Calculated properties

crystal  symmetry  case  experiment  method  result
scheelite-type MoCaO4  -  temperature: 300  thermal conductivity = 3.97 W/(m K) (298 K)  Boltzmann equation in PET-MAD, on a structure that the potential relaxed and DFT didn't  orientationally averaged κph at T = 300 K from the BTE with MLIP force constants 3.49 W/m-K; κL along the highest-κL direction (BTE, MLIP, 300 K) 3.65 W/m-K; lattice contribution to the thermal conductivity at 300 K, minimized over direction (Boltzmann equation, ML interatomic potential) 3.16 W/m-K; lattice thermal conductivity anisotropy ratio κ_max/κ_min at 300 K (BTE, machine-learned potential) 1.16; mean phonon thermal conductivity κph at 300 K for isotopically pure material (Boltzmann transport, machine-learned force field) 3.54 W/m-K; avg. phonon linewidth/frequency (300 K, BTE, ML potential) 2.48 %
In3BiS4  Cc  -  -  HSE06+D3  computed minimum direct energy gap 1.29 eV; density ρ 5.83 g/cc; signed distance to the hull of all other phases (positive above) 118 meV atom⁻¹
Mn5SrBr12  C2/m  -  -  r2SCAN+U+rVV10  rigidity modulus 11 GPa; E 27 GPa
Th2N2S  P-3m1  -  -  AMSET without the carriers' screening of phonons (r2SCAN's bands fitted to HSE06's, with spin-orbit coupling)  electron mobility at 600 K (AMSET) 14 cm² V⁻¹ s⁻¹; peak n-type thermoelectric power factor S²σ at 600 K from AMSET 6.2 μW/(cm K²); AMSET thermopower at n = 10¹⁹ cm⁻³ and T = 600 K -312 μV/K; zT_max (n-type, 600 K, assumed κ_lat) 0.23; AMSET-calculated n-type mobility at 600 K along the axis with the second-highest mobility 17 cm² V⁻¹ s⁻¹; electron POP scattering rate at 600 K (undoped crystal) 171.6 per ps
GaY3O  Cmcm  -  -  r2SCAN, from the optical spectrum  intraband plasma frequency 2.81 eV
BiY4Te3  R-3m  -  -  r2SCAN+D4  minimum plasma energy over polarizations 3.94 eV; median-to-maximum ratio of the plasma frequencies along the three principal axes 1; flat-surface absorptance averaged over the solar spectrum 52 %
Cd3Mg2TeS4  Cmc21  temperature: 300, grain: 20  -  r²SCAN  lattice thermal conductivity along [001] at 300 K obtained by solving the BTE with r2SCAN force constants 4.13 W/m-K
SnGa2MgAs4  I-42m  -  -  HSEsol  clamped-ion dielectric permittivity ε(∞) 10.45; lowest optical phonon frequency ω_opt(Γ) 71 cm^-1; frequency of the highest optical mode at the Γ point (LO–TO splitting included) 338 cm^-1
Na4Ni(PO4)2  P21/c  -  -  r2SCAN+U  computed minimum direct energy gap 3.73 eV
Sc4GeTe3 (201)  Cmmm  -  -  r²SCAN  WF 3.52 eV
Ti4AlN2  Cmcm  -  -  anisotropic Eliashberg theory in r2SCAN  Tc (anisotropic Eliashberg, r2SCAN, any SOC correction included) 0.2 K
wurtz-stannite GaCd2AgS4  -  -  -  r²SCAN  high-frequency dielectric constant ε∞ (r2SCAN) 5.70